Task: estimate the hybrid DFT (HSE06) result for a regular Si-N bond near the interface of nitrided SiO2 on the polar faces of 4H-SiC (0.3 Å into the amorphous SiO2 from interface 1, the Si face, (0001), of 4H-SiC against nitrided SiO2, total charge 0, reaction: Si-N + HF → Si-F + H-N) (remark: one path at one site in one model; an end point may not be fully relaxed; the path dips below its start; not checked against measurements).
Answer: energy of reaction (final minus initial state) 0.47 eV

Task: estimate the hybrid DFT (HSE06) result for regular Zr-O bond near the a-ZrO₂/a-Al₂O₃ interface (1.3 Å into the amorphous ZrO2 from interface 1, total charge 0, reaction: Zr-O + H2 → Zr-H + H-O) (remark: one path at one site in one model; an end point may not be fully relaxed; the path dips below its end; not checked against measurements).
Answer: energy of reaction (final minus initial state) -0.47 eV

Task: estimate the RPBE result for a regular Si-O bond near the interface of HfO2/SiO2 on Si(110) (1.0 Å into the amorphous SiO2 from interface 1, the upper (110) face of Si against SiO2, total charge 0, reaction: among the atoms of Si-O + HF, a step that breaks O-H and F-H and forms O-H, Si-F, O-Hf and Si-F) (remark: one path at one site in one model; not checked against measurements).
Answer: energy of reaction (final minus initial state) 0.48 eV

Q: What does DFT (r2SCAN) give for a Si dangling bond bonded to two Si atoms and one Ge atom near the SiO₂/strained Si₀.₇₅Ge₀.₂₅(110) interface, Si₀.₇₅Ge₀.₂₅ at the in-plane lattice constant of Si (0.8 Å into the Si0.75Ge0.25 from interface 2, total charge 0, reaction: Si-H → bare Si + H in a nearby bond) (remark: one path at one site in one model; the products have a lower arrangement; the same calculation in HSE06 missed its lab check)?
A: The energy of reaction (final minus initial state) is 2.01 eV.